formula	space group	method	result
Sn3 Y1	I4/mmm	MACE-MPA-0 (machine-learned potential)	bulk elastic modulus 53 GPa
C1 Si1 Ti3	Cmcm	PBEsol	near-Fermi-level density of states (DOS, window half-width ≈ 0.2 eV) 0.598 states/eV per atom; Hill shear modulus 115.1 GPa; Hill Young's modulus EH 283.5 GPa; Hill-averaged Poisson ratio 0.232; polycrystalline longitudinal elastic wave velocity vl 8.453 km s⁻¹; vt (polycrystal) 4.996 km s⁻¹
Ag3 Al2 Co2	C2/m	PBEsol	E_f 0.0 eV/atom
Sr3SnTe4	Pmm2	PET-OMat-S (machine-learned potential)	bulk elastic modulus 31 GPa